Calculated properties

Task: estimate the r2SCAN+rVV10 result for C<sub>7</sub>H<sub>8</sub>N<sub>2</sub>O<sub>3</sub>S [#2].
Answer: hole mass 3° off the bc-plane normal 4.3 mₑ and m* of holes at 3° from the c-axis 21 mₑ

Task: estimate the r2SCAN+rVV10 result for Cd<sub>5</sub>TeSe<sub>4</sub> [#156].
Answer: m<sub>h</sub>* (ab plane) 0.53 mₑ

Q: What does r2SCAN+U give for Li3Co(BO3)2 [P-1]?
A: The hole mass 9° off the bc-plane normal is 10 mₑ and the hole effective mass at 16° from [01−1] is 43 mₑ.

Q: What does r2SCAN+U give for BaSrMn<sub>2</sub>O<sub>6</sub> [#194]?
A: The m<sub>h</sub>* (ab plane) is 1.7 mₑ and the hole effective mass along the c axis is 2.8 mₑ.

Task: estimate the r2SCAN result for ZnPtF<sub>5</sub> [#15].
Answer: m*<sub>h</sub> (∥ [101]) 0.23 mₑ

Q: What does r2SCAN give for ZnMnS<sub>2</sub> [#156]?
A: The m<sub>h</sub>* (ab plane) is 4.2 mₑ and the hole effective mass along the c axis is 2.2 mₑ.

Q: What does r2SCAN give for Ca<sub>2</sub>PtIrO<sub>6</sub> [#12]?
A: The hole effective mass at 2° from the normal to the ab plane is 1.4 mₑ and the hole mass along the b-axis is 1.6 mₑ.

Q: What does r2SCAN give for CaGe(BO<sub>3</sub>)<sub>2</sub> [#148]?
A: The m<sub>h</sub>* (ab plane) is 3.7 mₑ and the hole effective mass along the c axis is 12 mₑ.

Q: What does r2SCAN+rVV10 give for In<sub>2</sub>SiTe [#122]?
A: The m<sub>h</sub>* (ab plane) is 0.35 mₑ and the hole effective mass along the c axis is 0.45 mₑ.

Q: What does r2SCAN+rVV10 give for Cs2MgBr3Cl [Immm]?
A: The hole mass along the b-axis is 4.2 mₑ, the hole effective mass along the a axis is 12 mₑ and the hole effective mass along the c axis is 15 mₑ.

Task: estimate the r2SCAN+rVV10 result for Rb(H<sub>2</sub>S)(SH) [#2].
Answer: hole effective mass at 18° from [111] 2.3 mₑ, hole effective mass at 12° from [1−1−1] 7.1 mₑ and m* of holes at 19° from the c-axis 7.9 mₑ

Task: estimate the r2SCAN result for GdZn3N3 [P63/mmc].
Answer: m<sub>h</sub>* (ab plane) 0.63 mₑ and hole effective mass along the c axis 3.7 mₑ

Task: estimate the r2SCAN+rVV10 result for HfSe<sub>2</sub>S [#11].
Answer: hole mass along the b-axis 0.42 mₑ, hole effective mass along the a axis 2.9 mₑ and hole effective mass perpendicular to the ab plane 13 mₑ

Task: estimate the r2SCAN+rVV10 result for FrLuMnSe3 [Cmcm].
Answer: hole mass along the b-axis 2.1 mₑ, hole effective mass along the c axis 5.0 mₑ and hole effective mass along the a axis 6.3 mₑ

Q: What does r2SCAN+U give for CaU(PO4)2 [Pnma]?
A: The hole mass along the b-axis is 18 mₑ.

Q: What does r2SCAN give for Ca4TbO(BO3)3 [Cm]?
A: The hole mass along the b-axis is 2.4 mₑ, the hole effective mass at 16° from [101] is 2.9 mₑ and the hole effective mass at 27° from [10−1] is 18 mₑ.

Q: What does r2SCAN give for MgSeO<sub>4</sub> [#63]?
A: The hole effective mass along the a axis is 1.2 mₑ, the hole effective mass along the c axis is 3.3 mₑ and the hole mass along the b-axis is 9.9 mₑ.

Q: What does r2SCAN+rVV10 give for C<sub>8</sub>H<sub>3</sub>Cl<sub>3</sub>N<sub>2</sub>O<sub>2</sub> [#2]?
A: The m* of holes at 5° from the a-axis is 1.2 mₑ, the effective mass of holes at 12° to the ac-plane normal is 5.5 mₑ and the hole effective mass at 10° from the normal to the ab plane is 14 mₑ.

Q: What does r2SCAN give for Fr<sub>4</sub>KF<sub>5</sub> [#87]?
A: The m<sub>h</sub>* (ab plane) is 13 mₑ and the hole effective mass along the c axis is 0.97 mₑ.

Task: estimate the r2SCAN+rVV10 result for LaMnInSe3 [P21/m].
Answer: hole mass along the b-axis 0.63 mₑ, hole effective mass at 11° from [10−1] 0.84 mₑ and hole mass 23° off the bc-plane normal 1.7 mₑ

Task: estimate the r2SCAN result for TlCu<sub>7</sub>S<sub>4</sub> [#85].
Answer: m<sub>h</sub>* (ab plane) 15 mₑ and hole effective mass along the c axis 0.41 mₑ

Q: What does r2SCAN give for AgPdF<sub>6</sub> [#9]?
A: The hole effective mass at 22° from [10−1] is 11 mₑ, the hole mass along the b-axis is 13 mₑ and the hole effective mass at 14° from [101] is 22 mₑ.

Task: estimate the r2SCAN result for PIO4 [C2/c].
Answer: hole effective mass at 12° from [101] 1.6 mₑ, hole mass along the b-axis 2.8 mₑ and hole effective mass at 12° from [10−1] 4.9 mₑ

Q: What does r2SCAN+rVV10 give for Ba3CeTiS6 [R-3c]?
A: The hole effective mass along the c axis is 2.5 mₑ.

Q: What does r2SCAN+U+rVV10 give for SrPb<sub>2</sub>CrCl<sub>8</sub> [#10]?
A: The hole effective mass along the c axis is 3.1 mₑ.

Q: What does r2SCAN+rVV10 give for Ca<sub>2</sub>PCl [#15]?
A: The m* of holes at 4° from the c-axis is 0.56 mₑ, the hole mass along the b-axis is 1.6 mₑ and the hole mass 4° off the bc-plane normal is 2.3 mₑ.

Task: estimate the r2SCAN+rVV10 result for C<sub>8</sub>H<sub>8</sub>FNO<sub>2</sub> [#14].
Answer: hole mass along the b-axis 3.3 mₑ and hole effective mass at 2° from [10−1] 34 mₑ

Task: estimate the r2SCAN result for Ag<sub>2</sub>Cr<sub>2</sub>GeS<sub>6</sub> [#12].
Answer: hole mass along the b-axis 0.61 mₑ, m* of holes at 8° from the a-axis 2.8 mₑ and hole effective mass at 8° from the normal to the ab plane 5.3 mₑ

Task: estimate the r2SCAN+rVV10 result for K<sub>7</sub>TaAs<sub>4</sub> [#31].
Answer: hole effective mass along the a axis 2.9 mₑ, hole mass along the b-axis 7.7 mₑ and hole effective mass along the c axis 16 mₑ

Q: What does r2SCAN+rVV10 give for ZrW<sub>2</sub>O<sub>8</sub> [#164]?
A: The m<sub>h</sub>* (ab plane) is 3.4 mₑ and the hole effective mass along the c axis is 5.1 mₑ.

Q: What does r2SCAN+U+rVV10 give for NiBr<sub>2</sub> [#166]?
A: The m<sub>h</sub>* (ab plane) is 1.5 mₑ.

Task: estimate the r2SCAN result for RbErP<sub>2</sub>O<sub>7</sub> [#14].
Answer: hole effective mass at 7° from the normal to the ab plane 6.2 mₑ, hole mass along the b-axis 9.2 mₑ and m* of holes at 7° from the a-axis 27 mₑ